Simulation summary

orthorhombic Ba5Sb4(001) slab (space group Cmce), film thickness 18.0 Å / DFT-PBEsol / CBM depth below vacuum 2.0 eV
VPt3S2Se6 (space group Pm), sheet, 1 layer / r²SCAN+D3(BJ) / CBM depth below vacuum 5.2 eV
α-CsReO4 (space group I41/amd), (001) surface, 7.3 Å film / DFT-PBEsol / CBM depth below vacuum 3.1 eV
SrSO3 (space group P21/m), (010) surface, 10.5 Å film / DFT (LDA) / CBM depth below vacuum 2.1 eV